compound & space group & functional & net magnetic moment [μB per atom] \\
\hline
Sb$_{3}$NF$_{6}$ & Pbcm & r2SCAN+rVV10 & 0.0 \\
Tl2Ge6S7 & Cm & vdW-DF3-opt2 & 0.0 \\
CaMoO4 & Pbcn & r2SCAN & 0.0 \\
cubic BaF$_{2}$ & - & r2SCAN & 0.0 \\
Sr3PtBi2 & Pnma & r2SCAN+rVV10 & 0.0 \\
Mg(OH)F & Pnma & r2SCAN & 0.0 \\
Cu$_{2}$HgSnSe$_{2}$S$_{2}$ & C2 & HSE06 & 0.0 \\
GaAsS4 & #82 & r2SCAN+rVV10 & 0.0 \\